Computed values

With optB86b-vdW on r²SCAN geometries, we obtain for vacancy-mediated vanadium diffusion in W2C [P-31m] (on W's site, paired with a vacancy of W) (remark: not checked against measurements) a solute-vacancy binding energy (positive if they attract) of -0.02 eV. Calculations on vacancy-mediated Be diffusion in Mo2C [Pbcn] (on Mo's site, paired with a vacancy of Mo, axes a < c < b) with RPBE on r²SCAN geometries (remark: not checked against measurements) yield a solute-vacancy binding energy (positive if they attract) of 0.28 eV. With RPBE on r²SCAN geometries, we obtain for vacancy-mediated Cd diffusion in MoC [P-6m2] (on Mo's site, paired with a vacancy of Mo) (remark: not checked against measurements) a solute-vacancy binding energy (positive if they attract) of 0.98 eV. With RPBE on r²SCAN geometries, we obtain for vacancy-mediated Li diffusion in RuTi [Pm-3m] (on Ti's site, paired with a vacancy of Ti) (remark: not checked against measurements; may not be converged with the cell's size) a solute-vacancy binding energy (positive if they attract) of -0.42 eV. Calculations on vacancy-mediated Ru diffusion in OsAl [Pm-3m] (on Al's site, paired with a vacancy of Al) with optB86b-vdW on r²SCAN geometries (remark: not checked against measurements; in the lowest pair an atom of Os has filled the Al vacancy and left its own site empty) yield a solute-vacancy binding energy (positive if they attract) of 0.93 eV. Calculations on vacancy-mediated Y diffusion in Ta2C [P-3m1] (on Ta's site, paired with a vacancy of Ta) with RPBE on r²SCAN geometries (remark: not checked against measurements) yield a solute-vacancy binding energy (positive if they attract) of 1.09 eV. With RPBE on r²SCAN geometries, we obtain for vacancy-mediated Bi diffusion in TaC [Fm-3m] (on Ta's site, paired with a vacancy of Ta) (remark: not checked against measurements) a solute-vacancy binding energy (positive if they attract) of 0.13 eV. With PBEsol on r²SCAN geometries, we obtain for vacancy-mediated Ir diffusion in Ni2Al3 [P-3m1] (on Al's site, paired with a vacancy of Al) (remark: not checked against measurements; the host rearranges differently round the pair and the lone vacancy; in the lowest pair an atom of Ni has filled the Al vacancy and left its own site empty) a solute-vacancy binding energy (positive if they attract) of 0.57 eV. With PBEsol on r²SCAN geometries, we obtain for Rh migration by the vacancy mechanism in Ru2Al3 [I4/mmm] (starting from Rh on Al's site and a vacancy of Al, whose lowest pair has Rh moved to Ru's site) (remark: not checked against measurements; the host rearranges differently round the pair and the lone vacancy) a solute-vacancy binding energy (positive if they attract) of 0.73 eV. Calculations on vacancy-mediated Sn diffusion in HfB2 [P6/mmm] (on Hf's site, paired with a vacancy of Hf) with r2SCAN meta-GGA (remark: not checked against measurements; may not be converged with the cell's size) yield a solute-vacancy binding energy (positive if they attract) of 0.58 eV. Calculations on vacancy-mediated Rh diffusion in ZrSi2 [Cmcm] (on Si's site, paired with a vacancy of Si, axes c < a < b) with RPBE on r²SCAN geometries (remark: not checked against measurements) yield a solute-vacancy binding energy (positive if they attract) of -0.24 eV. With PBEsol on r²SCAN geometries, we obtain for vacancy-mediated Ga diffusion in HfN [Fm-3m] (on Hf's site, paired with a vacancy of Hf) (remark: not checked against measurements) a solute-vacancy binding energy (positive if they attract) of 0.24 eV. Calculations on Mo migration by the vacancy mechanism in TaB2 [P6/mmm] (on Ta's site, paired with a vacancy of Ta) with r2SCAN meta-GGA (remark: not checked against measurements; the ideal crystal is unstable in this method) yield a solute-vacancy binding energy (positive if they attract) of 0.02 eV. With r2SCAN meta-GGA, we obtain for vacancy-mediated Os diffusion in TiN [Fm-3m] (on N's site, paired with a vacancy of N) (remark: not checked against measurements) a solute-vacancy binding energy (positive if they attract) of 0.18 eV. With RPBE on r²SCAN geometries, we obtain for Ru migration by the vacancy mechanism in RhAl [Pm-3m] (starting from Ru on Al's site and a vacancy of Al, whose lowest pair has Ru moved to Rh's site) (remark: not checked against measurements; the host rearranges differently round the pair and the lone vacancy) a solute-vacancy binding energy (positive if they attract) of 0.38 eV. With r2SCAN meta-GGA, we obtain for vacancy-mediated Cr diffusion in Ti5Si3 [P63/mcm] (on Ti's site, paired with a vacancy of Ti) (remark: not checked against measurements) a solute-vacancy binding energy (positive if they attract) of 0.02 eV. Calculations on Zn migration by the vacancy mechanism in RhSi [Pnma] (on Si's site, paired with a vacancy of Si, axes b < a < c) with RPBE on r²SCAN geometries (remark: not checked against measurements) yield a solute-vacancy binding energy (positive if they attract) of 0.16 eV. With RPBE on r²SCAN geometries, we obtain for vacancy-mediated Zr diffusion in TiSi [Pnma] (on Ti's site, paired with a vacancy of Ti, axes b < c < a) (remark: not checked against measurements) a solute-vacancy binding energy (positive if they attract) of 0.04 eV. Calculations on Li migration by the vacancy mechanism in Ti2AlC [P63/mmc] (on Al's site, paired with a vacancy of Al) with r2SCAN meta-GGA (remark: not checked against measurements; a structure wasn't relaxed in its final electronic state) yield a solute-vacancy binding energy (positive if they attract) of -0.01 eV. With r2SCAN meta-GGA, we obtain for Pd migration by the vacancy mechanism in ScAl [Pm-3m] (on Sc's site, paired with a vacancy of Sc) (remark: not checked against measurements; may not be converged with the cell's size) a solute-vacancy binding energy (positive if they attract) of 0.09 eV. Calculations on vacancy-mediated Rh diffusion in NbSi2 [P6222] (on Nb's site, paired with a vacancy of Nb) with PBEsol on r²SCAN geometries (remark: not checked against measurements) yield a solute-vacancy binding energy (positive if they attract) of 0.31 eV. With optB86b-vdW on r²SCAN geometries, we obtain for Pd migration by the vacancy mechanism in TaSi2 [P6222] (on Ta's site, paired with a vacancy of Ta) (remark: not checked against measurements) a solute-vacancy binding energy (positive if they attract) of 0.14 eV. With optB86b-vdW on r²SCAN geometries, we obtain for vacancy-mediated Au diffusion in ZrC [Fm-3m] (on C's site, paired with a vacancy of C) (remark: not checked against measurements) a solute-vacancy binding energy (positive if they attract) of 0.14 eV. Calculations on vacancy-mediated Ir diffusion in RuAl [Pm-3m] (on Al's site, paired with a vacancy of Al) with RPBE on r²SCAN geometries (remark: not checked against measurements; the vacancy wasn't relaxed in its final electronic state; in the lowest pair an atom of Ru has filled the Al vacancy and left its own site empty) yield a solute-vacancy binding energy (positive if they attract) of 0.90 eV. With PBEsol on r²SCAN geometries, we obtain for vacancy-mediated W diffusion in NbB2 [P6/mmm] (on Nb's site, paired with a vacancy of Nb) (remark: not checked against measurements) a solute-vacancy binding energy (positive if they attract) of 0.17 eV. Calculations on vacancy-mediated La diffusion in TaN [P-6m2] (on Ta's site, paired with a vacancy of Ta) with PBEsol on r²SCAN geometries (remark: not checked against measurements; may not be converged with the cell's size; a structure wasn't relaxed in its final electronic state) yield a solute-vacancy binding energy (positive if they attract) of 1.99 eV. With PBEsol on r²SCAN geometries, we obtain for Co migration by the vacancy mechanism in CuAl2 [I4/mcm] (starting from Co on Al's site and a vacancy of Al, whose lowest pair has Co moved to Cu's site) (remark: not checked against measurements; the host rearranges differently round the pair and the lone vacancy) a solute-vacancy binding energy (positive if they attract) of 0.55 eV. With r2SCAN meta-GGA, we obtain for vacancy-mediated La diffusion in ZrN [Fm-3m] (on Zr's site, paired with a vacancy of Zr) (remark: not checked against measurements) a solute-vacancy binding energy (positive if they attract) of 0.05 eV. Calculations on vacancy-mediated Sc diffusion in Ti2AlN [P63/mmc] (on Al's site, paired with a vacancy of Al) with PBEsol on r²SCAN geometries (remark: not checked against measurements) yield a solute-vacancy binding energy (positive if they attract) of -0.01 eV. Calculations on vacancy-mediated Ge diffusion in MoP [P-6m2] (on Mo's site, paired with a vacancy of Mo) with r2SCAN meta-GGA (remark: not checked against measurements; a structure wasn't relaxed in its final electronic state) yield a solute-vacancy binding energy (positive if they attract) of 0.37 eV. Calculations on vacancy-mediated Ca diffusion in NiSi [Pnma] (on Si's site, paired with a vacancy of Si, axes b < a < c) with r2SCAN meta-GGA (remark: not checked against measurements; the host rearranges differently round the pair and the lone vacancy) yield a solute-vacancy binding energy (positive if they attract) of 0.79 eV.